Computed values

At the HSE06 level, TiNbWAl in P4mm (remark: without LO-TO splitting) shows a maximum zone-center phonon frequency (no LO-TO splitting) of 314 cm⁻¹. According to r2SCAN, Sr2PbO4 in P21/m (remark: without LO-TO splitting) has a maximum zone-center phonon frequency (no LO-TO splitting) of 644 cm⁻¹. At the MACE-MPA-0+D3(BJ) (machine-learned potential) level, Cs3RbAs4H4 in P1 (at 2 GPa) (remark: without LO-TO splitting) shows a maximum zone-center phonon frequency (no LO-TO splitting) of 1763 cm⁻¹. At the MACE-MPA-0 (machine-learned potential) level, Pt2InGa in P4/mmm (remark: without LO-TO splitting) shows a maximum zone-center phonon frequency (no LO-TO splitting) of 170 cm⁻¹.